Task: estimate the v2-sregTM result for the (101) facet of MoCr₈ (I4/mmm) (8.1 Å thick).
Answer: DOS within ~0.2 eV of E_F 1.025 states/eV per atom

Q: What does r²SCAN give for the (101) facet of In₂AsSb (P4/nmm) (8.5 Å thick)?
A: The DOS within ~0.2 eV of E_F is 0.354 states/eV per atom.

Task: estimate the HSE result for the (100) facet of TaNb₂C₃ (P4/nmm) (6.3 Å thick).
Answer: DOS within ~0.2 eV of E_F 0.324 states/eV per atom

Q: What does r2SCAN+SOC give for the (110) facet of Heusler ScPd₂Al (4.5 Å thick)?
A: The DOS within ~0.2 eV of E_F is 0.565 states/eV per atom.

Q: What does r²SCAN give for Sc4Zn (I4/mmm)?
A: The DOS within ~0.2 eV of E_F is 1.263 states/eV per atom.

Task: estimate the vdW-DF-cx result for In₄GaTe₅ (Immm) (remark: doubtful).
Answer: DOS within ~0.2 eV of E_F 0.467 states/eV per atom

Q: What does LDA give for the (010) surface of Sc6NiGa5 (Cmmm) (20.8 Å film)?
A: The DOS within ~0.2 eV of E_F is 0.744 states/eV per atom.

Task: estimate the vdW-DF-C09 result for RhCo₃Ni₂ (P3m1).
Answer: DOS within ~0.2 eV of E_F 1.278 states/eV per atom, electron spin polarization in an energy window around E_F -36.65 % and largest local magnetic moment (spin contribution) 1.612 μB

Task: estimate the HSE result for ZrTaSi (I4/mmm).
Answer: DOS within ~0.2 eV of E_F 0.370 states/eV per atom

Q: What does MS-PBEl give for HfTe2Cl2 (C2/m)?
A: The DOS within ~0.2 eV of E_F is 0.194 states/eV per atom.

Q: What does HSE give for the (100) facet of NiCu₂Al (I4̄m2) (9.1 Å thick)?
A: The DOS within ~0.2 eV of E_F is 0.334 states/eV per atom.

Task: estimate the GGA-PBEsol result for the (110) surface of VCrMnGe (F-43m) (4.1 Å film) (remark: doubtful).
Answer: DOS within ~0.2 eV of E_F 0.899 states/eV per atom, electron spin polarization in an energy window around E_F -6.36 % and largest local magnetic moment (spin contribution) 1.893 μB

Task: estimate the HSE12s result for the (100) facet of FeCoPt (I4mm) (4.0 Å thick).
Answer: DOS within ~0.2 eV of E_F 0.334 states/eV per atom, electron spin polarization in an energy window around E_F -39.19 % and largest local magnetic moment (spin contribution) 3.503 μB

Task: estimate the LDA result for a (001) slab of Sc₂NiAl₄Si₂ (~9 Å thick, indexed on the ordered crystal's axes, outermost Sc replaced by Mg) (remark: doubtful).
Answer: DOS within ~0.2 eV of E_F 0.288 states/eV per atom

Q: What does r²SCAN give for the (112̄0) facet of Y₂CuAl₃ (P3m1) (4.4 Å thick)?
A: The DOS within ~0.2 eV of E_F is 0.792 states/eV per atom.

Q: What does r2SCAN+rVV10 give for SnGe2 (Imma)?
A: The DOS within ~0.2 eV of E_F is 0.053 states/eV per atom.

Task: estimate the LDA result for Fe7Co (P-6m2).
Answer: DOS within ~0.2 eV of E_F 1.299 states/eV per atom

Task: estimate the GGA-PBEsol result for the (110) facet of Ba₃MgAg₂ (P4/mmm) (5.7 Å thick).
Answer: DOS within ~0.2 eV of E_F 0.889 states/eV per atom

Task: estimate the HSE12s result for V₂MoGe₆ (C222).
Answer: DOS within ~0.2 eV of E_F 0.276 states/eV per atom

Q: What does HSE give for the (010) facet of In₄Sn₅ (C2/m) (9.6 Å thick) (remark: doubtful)?
A: The DOS within ~0.2 eV of E_F is 0.351 states/eV per atom.

Task: estimate the r²SCAN result for a (001) film of IrBiO4 (about 7 Å thick (on the ordered crystal's own axes), with Sb for the outermost Bi) (remark: doubtful).
Answer: DOS within ~0.2 eV of E_F 0.404 states/eV per atom, electron spin polarization in an energy window around E_F 25.22 % and largest local magnetic moment (spin contribution) 0.613 μB

Task: estimate the LDA result for Ti4Nb4Zn (I4/mmm).
Answer: DOS within ~0.2 eV of E_F 1.253 states/eV per atom

Q: What does vdW-DF3-opt2 give for Y2Cu2O5 (C2/m)?
A: The DOS within ~0.2 eV of E_F is 0.294 states/eV per atom.

Q: What does r2SCAN+rVV10 give for Ir₅Co₄ (I4/mmm) (remark: not the ground state)?
A: The DOS within ~0.2 eV of E_F is 1.103 states/eV per atom, the electron spin polarization in an energy window around E_F is -12.64 % and the largest local magnetic moment (spin contribution) is 1.976 μB.

Task: estimate the HSE result for the (110) facet of NbPd₃Zn₂ (P4/mmm) (6.0 Å thick).
Answer: DOS within ~0.2 eV of E_F 0.405 states/eV per atom

Task: estimate the GGA-PBEsol result for a (110) slab of MgScRhPd (approx. thickness 11 Å, Li instead of the outermost Mg).
Answer: DOS within ~0.2 eV of E_F 0.460 states/eV per atom

Q: What does GAM give for the (0001) surface of RhZn2Ga (P63/mmc) (11.9 Å film)?
A: The DOS within ~0.2 eV of E_F is 0.490 states/eV per atom.

Task: estimate the GGA-PBEsol result for Pd₅Ag₄Zn (P4/mmm).
Answer: DOS within ~0.2 eV of E_F 0.396 states/eV per atom, Voigt–Reuss–Hill shear modulus 47.35 GPa, Hill-averaged Young's modulus 129.1 GPa, elastic stiffness c11 214.8 GPa, elastic stiffness c12 107.0 GPa and elastic stiffness c13 147.2 GPa

Task: estimate the r2SCAN+D3(BJ)+SOC result for the (110) facet of Sc₃Ir₂Cu (P4/mmm) (8.9 Å thick).
Answer: DOS within ~0.2 eV of E_F 0.640 states/eV per atom

Task: estimate the GGA-PBEsol result for the (001) facet of MgFe₄Sn₆ (I4̄2m) (9.5 Å thick).
Answer: DOS within ~0.2 eV of E_F 0.807 states/eV per atom and largest local magnetic moment (spin contribution) 2.092 μB

Q: What does optB88-vdW give for the (100) facet of IrPt₈ (I4/mmm) (8.3 Å thick)?
A: The DOS within ~0.2 eV of E_F is 2.091 states/eV per atom.

Q: What does HISS give for HfPdNiAl (P6̄m2)?
A: The DOS within ~0.2 eV of E_F is 0.415 states/eV per atom.